DFT results

yttrium zirconium oxide Y₂Zr₃O₉ in P1 by r2SCAN, of the electrons alone, at long wavelengths → optical refractive index 2.120, linear birefringence 0.047
sodium thallium selenide NaTlSe in P4/nmm by r2SCAN, of the electrons alone, at long wavelengths → optical refractive index 2.722, linear birefringence 0.139
sodium copper phosphide Na₂CuP in Cmcm by r2SCAN, of the electrons alone, at long wavelengths → optical refractive index 2.965, linear birefringence 1.118
sodium scandium titanium nitride NaScTi₂N₄ in R3̄m by r2SCAN, of the electrons alone, at long wavelengths → optical refractive index 3.053, linear birefringence 0.983
PbCu2SnTe3 in Pnma by r2SCAN, of the electrons alone, at long wavelengths → optical refractive index 4.583, linear birefringence 0.802
Sr2TiGeO6 in P4/mmm by r2SCAN, of the electrons alone, at long wavelengths → optical refractive index 2.189, linear birefringence 0.024
Li4H3F in P3m1 by r2SCAN, of the electrons alone, at long wavelengths → optical refractive index 1.627, linear birefringence 0.014
RuTeSe in P2₁3 by r2SCAN, of the electrons alone, at long wavelengths → optical refractive index 4.095, linear birefringence 0.000
zinc titanium tin oxide ZnTi₂SnO₆ in P3̄ by r2SCAN, of the electrons alone, at long wavelengths → optical refractive index 2.280, linear birefringence 0.201
Sr2Nb2O7 in Ima2 by r2SCAN, of the electrons alone, at long wavelengths → optical refractive index 2.143, linear birefringence 0.067; vs observed: Sr2Nb2O7 (Cmc21): refractive index = 2.17 (at 589 nm, greatest principal value)
barium titanium oxide Ba₃Ti₂O₇ in Fmm2 by r2SCAN, of the electrons alone → optical refractive index 2.208, linear birefringence 0.045
Ga₂BaSiSe₆ in P1 by r2SCAN, of the electrons alone → optical refractive index 2.460, linear birefringence 0.086